Computed values

At the DFT-HSE06 level, Rb3KTl4Cl8 (space group R-3m) shows a computed E_g^SOC of 4.36 eV.